Simulation summary

Task: estimate the r2SCAN on HSE06 geometries result for sodium substituting for gallium (Na_Ga) in zinc-blende gallium arsenide (charge -1, spin 1/2, about C3v symmetry, nucleus: As with 3 Ga at 2.44 Å and 1 Na at 2.68 Å, with the most spin) (remark: the isotropic part lacks core polarization; in a test radical the isotropic part was over 25% off the all-electron value).
Answer: isotropic part of the ⁷⁵As hyperfine interaction 91.0 MHz and ⁷⁵As dipolar hyperfine coupling A_dip (A∥ = A_iso + 2A_dip) 175 MHz